| crystal | system | experiment | method | ionisation energy [eV] |
|---|---|---|---|---|
| 2H-tin disulfide | two-dimensional structure, 2 layers | SnS2 (P-3m1): ionisation energy 6.44 eV (single crystal, 300 K, slight surface contamination, possible band bending, XPS) | PBEsol+D3(BJ) | 6.62 |